Calculated properties

Compound, Symmetry, System, Functional, Remark, Result
ScGa7N8, Cm, "N on Ga's site, site 4b at 0.34 0.25 0.17", hybrid DFT (HSE06), further charges may be stable, (+/2+) charge transition level above the VBM 1.31 eV; (+/2+) charge transition level below the CBM 2.07 eV; (0/+) charge transition level above the VBM 1.84 eV; (0/+) charge transition level below the CBM 1.54 eV; (-/0) charge transition level above the VBM 2.42 eV; (-/0) charge transition level below the CBM 0.97 eV
PtLa2BaO5, "P4/mbm, No. 127", missing Pt atom (V(Pt)), DD-RSH-CAM, -, (2-/0) charge transition level above the VBM 1.20 eV; (2-/0) charge transition level below the CBM 3.39 eV